Simulation summary

formula & symmetry & system & theory & remark & result \\
\hline
indium gallium phosphide (In5GaP6) & P31m, trigonal & - & r2SCAN meta-GGA & - & lowest ω_opt(Γ) (< 0 if imaginary) 57.06 cm-1; directionally averaged lattice thermal conductivity κ_L at 300 K 40.60 W/mK; in-plane (⊥ c) lattice thermal conductivity at 300 K 40.92 W/mK; c-axis phonon thermal conductivity κ_ph at T = 300 K 39.96 W/mK; direction-averaged lattice contribution to the thermal conductivity at 300 K with every element isotopically pure 41.00 W/mK \\
Mn-Ag-Zn-In compound MnAgZnIn & P4mm, tetragonal & - & DFT (PBEsol) & doubtful: it relaxed to a cell whose proportions differ from the given one's by over 8% & lowest ω_opt(Γ) (< 0 if imaginary) 77.73 cm-1 \\
Ta-Mn-Rh compound TaMnRh2 & P4/mmm, tetragonal & - & r2SCAN meta-GGA & doubtful: it relaxed to a cell whose proportions differ from the given one's by over 8% & lowest ω_opt(Γ) (< 0 if imaginary) 103.7 cm-1 \\
cobalt tungsten fluoride (CoWF6) & R-3, rhombohedral & - & PET-OMat-S (machine-learned potential) & - & lowest ω_opt(Γ) (< 0 if imaginary) 93.21 cm-1 \\
Hf2SnS6 & P-3m1 & at 1.5 GPa & r²SCAN+D3(BJ) & - & lowest ω_opt(Γ) (< 0 if imaginary) 24.64 cm-1 \\
TaNi5 & F-43m & +2.4% uniaxial strain along [111] & DFT (PBEsol) & - & lowest ω_opt(Γ) (< 0 if imaginary) 91.69 cm-1 \\
In6NP2As3 & P3m1, trigonal & +2% biaxial strain in the (0001) plane, other dimensions held & PET-OMAD-S (machine-learned potential) & - & lowest ω_opt(Γ) (< 0 if imaginary) 28.37 cm-1 \\
Nb-Hf compound Nb5Hf & C2/m, monoclinic & - & PET-OMat-S (machine-learned potential) & - & lowest ω_opt(Γ) (< 0 if imaginary) 92.12 cm-1 \\
W-Mn-Ni-Al compound WMnNiAl & F-43m, cubic & - & MACE-MPA-0 (machine-learned potential) & - & lowest ω_opt(Γ) (< 0 if imaginary) 105.8 cm-1 \\
Ca-Zn-Al compound CaZnAl2 & R-3m, rhombohedral & - & DFT (PBEsol) & - & lowest ω_opt(Γ) (< 0 if imaginary) 61.98 cm-1 \\
La3P2Se & Immm, orthorhombic & on the lattice of La3P2S & r2SCAN meta-GGA & - & lowest ω_opt(Γ) (< 0 if imaginary) 93.08 cm-1 \\
Sc2In2Se5S & Cm & - & r²SCAN+D3(BJ) & - & lowest ω_opt(Γ) (< 0 if imaginary) 30.63 cm-1 \\
zirconium tin platinum sulfide (ZrSnPtS6) & Cm, monoclinic & on the lattice of ZrSnPtSe6 & r²SCAN+D3(BJ) & - & lowest ω_opt(Γ) (< 0 if imaginary) 13.68 cm-1 \\
samarium thallium selenide (SmTlSe2) & R-3m, rhombohedral & - & DFT (PBEsol) & - & lowest ω_opt(Γ) (< 0 if imaginary) 45.82 cm-1 \\
tellurium(IV) oxide & Fdd2, orthorhombic & +3% shear strain between [100] and [010] & r2SCAN meta-GGA & - & lowest ω_opt(Γ) (< 0 if imaginary) 140.8 cm-1 \\
francium lithium sulfide (FrLi3S2) & P-3m1, trigonal & - & r2SCAN meta-GGA & - & lowest ω_opt(Γ) (< 0 if imaginary) -37.33 cm-1; average electronic part of the relative permittivity 2.778; mean long-wavelength refractive index 1.667; Δn (n_e − n_o) -0.047 \\
CaPN & P21/m, monoclinic & - & DFT (PBEsol) & - & lowest ω_opt(Γ) (< 0 if imaginary) 115.2 cm-1 \\
Pb2TaO4 & I4/mmm & at 2 GPa & HSE12 & - & lowest ω_opt(Γ) (< 0 if imaginary) -63.65 cm-1 \\
Re-Rh compound ReRh2 & Cmcm, orthorhombic & at 5 GPa & DFT (PBEsol) & - & lowest ω_opt(Γ) (< 0 if imaginary) 107.2 cm-1 \\
barium hafnium selenide (Ba2HfSe4) & I4/mmm, tetragonal & - & SevenNet-l3i5 (machine-learned potential) & - & lowest ω_opt(Γ) (< 0 if imaginary) 25.42 cm-1 \\
BaCaNi & P21/m & - & HISS & - & lowest ω_opt(Γ) (< 0 if imaginary) 49.98 cm-1 \\
zinc germanium diphosphide & I-42d, tetragonal & on the lattice of ZnGeAs2 & r2SCAN meta-GGA & - & lowest ω_opt(Γ) (< 0 if imaginary) 101.8 cm-1 \\
Zn4Hg2Se4TeS & Cm, monoclinic & - & Stillinger-Weber (force field) & - & lowest ω_opt(Γ) (< 0 if imaginary) 46.57 cm-1 \\
SrMgNI & P63mc, hexagonal & - & DFT (PBEsol) & - & lowest ω_opt(Γ) (< 0 if imaginary) 34.36 cm-1; average electronic part of the relative permittivity 6.384; mean long-wavelength refractive index 2.527 \\